compound & space group & system & theory & remark & minimum resonant phonon-scattering frequency, sharp or broad, from the phase shifts δ(ω) [THz] \\
\hline
corundum (aluminum(III) oxide) & - & zinc interstitial, defect charge of +2 & HSE06 (partly with r²SCAN force constants) + T-matrix & not checked against measurements; the defect's scattering is probably a little low; a charged defect's resonance can depend on the cell's size & 4.5 \\
zinc-blende InP & F-43m & Cl on P's site, charge +2 & r²SCAN + T-matrix & not checked against measurements; the defect's scattering is probably a little low; a charged defect's resonance can depend on the cell's size & 3.2 \\
germanium-I & - & substitutional tellurium dopant, defect charge of +2 & r²SCAN + T-matrix & not checked against measurements & 5.0 \\
β-gallium sesquioxide & - & chromium dopant on a gallium site, octahedral Ga site, charge state +1, 2 unpaired electrons & HSE06 (partly with r²SCAN force constants) + T-matrix & not checked against measurements; the defect's scattering is probably a little low; a charged defect's resonance can depend on the cell's size; leaves out scattering by the defect's spin or reorientation; the change in the bonds probably reaches beyond the atoms calculated & 2.7 \\
zinc-blende boron monophosphide & - & antimony dopant on a boron site, q = +1, 1 unpaired spin & PBEsol (partly with r²SCAN force constants) + T-matrix & not checked against measurements; leaves out scattering by the defect's spin or reorientation; from a small supercell, whose images affect the defect strongly & 2.7 \\
4H-carborundum & - & bromine dopant on a carbon site, 4H, hexagonal C site, charge state +3 & HSE06 (partly with r²SCAN force constants) + T-matrix & not checked against measurements; the defect's scattering is probably a little low; a charged defect's resonance can depend on the cell's size; from a small supercell, whose images affect the defect strongly & 5.1 \\
hexagonal indium mononitride & - & phosphorus dopant on a nitrogen site, charge-neutral & r²SCAN + T-matrix & not checked against measurements & 2.3 \\
cassiterite (tin(IV) oxide) & - & zirconium dopant on a tin site, charge-neutral & HSE06 (partly with r²SCAN force constants) + T-matrix & not checked against measurements & 3.1 \\